HfCp(NMe2)3 adsorbed on α-cristobalite SiO2(101) with 4.9 Si-CH3 per nm², coverage 0.61 per nm², intact by rev-vdW-DF2//r2SCAN+rVV10 (remark: not checked against measurements) → adsorption energy E_ads (negative = exothermic) -0.55 eV
SiH2(NHtBu)2 adsorbed on bare α-Al2O3(0001), molecular adsorbate, areal density 0.73 nm⁻² by HSE06-D3//r2SCAN+rVV10 (remark: not checked against measurements; partly dissociated, with a bond stretched by over 18%; a bond of the surface opens) → adsorption energy E_ads (negative = exothermic) -3.51 eV
atomic Cl adsorbed on bare Si(111), with adatoms and rest atoms (2×2), 0.65 adsorbates per nm² by r2SCAN+rVV10 (remark: this method missed its lab check; the gap nearly closes, so it's sensitive to the cell and method) → adsorption energy E_ads (negative = exothermic) -4.03 eV, E_ads (vs. ½ Cl2) -2.72 eV